zinc blende InP / GLLB-SC / electron effective mass: 0.08 m_e [measured: electron mass 0.075 m_e (zincblende, 298 K)]
Cs2AgInCl6 double perovskite (space group Fm-3m) / PBEsol / electron effective mass: 0.26 m_e
GaLuO3 (space group R3) / PBEsol / electron effective mass: 0.33 m_e
Na2ZnSiO4 (space group Pc), -1.2% biaxial strain in the (001) plane / revPBE / electron effective mass: 0.43 m_e
Sc2GaAlO6 (space group Cm) / PBE / electron effective mass: 0.46 m_e
Sr2TiSnO6 (space group I4/m), +2.4% biaxial strain in the (001) plane, other dimensions held / PBE / electron effective mass: 0.56 m_e
ZnAl2P2I2 (space group C2), -1% biaxial strain in the (001) plane / PBE / electron effective mass: 0.47 m_e
Rb2CsScF6 (space group I4/m), -2.4% biaxial strain parallel to (110) / LAK / electron effective mass: 0.51 m_e
ordered Si0.5Sn0.5 (space group R3m), -3% biaxial strain parallel to (0001) / PBEsol (remark: doubtful: the gap is so narrow that the bands may be inverted) / electron effective mass: 0.22 m_e
LuTaO4 (space group P-4m2) / r²SCAN (remark: doubtful) / electron effective mass: 0.74 m_e
Na2TaSbO6 (space group R-3) / r²SCAN / electron effective mass: 0.45 m_e
KNaPt4Se3S3 (space group Cm) / PBE (remark: doubtful) / electron effective mass: 0.40 m_e
Pb2TiSnO6 (space group Pmm2), under 8 GPa / PBEsol / electron effective mass: 1.09 m_e
zinc blende AlAs (space group F-43m), +0.8% biaxial strain parallel to (110) / PBE (remark: doubtful) / electron effective mass: 0.33 m_e [measured: unstrained AlAs (zinc blende, F-43m): electron mass 0.71 m_e (density-of-states)]
Li3AsO4 (space group Pmn2_1) / r²SCAN+D4 / electron effective mass: 0.60 m_e
K3NaS2O8 (space group P-3m1), +2.4% biaxial strain parallel to (10-10) / rSCAN / electron effective mass: 0.51 m_e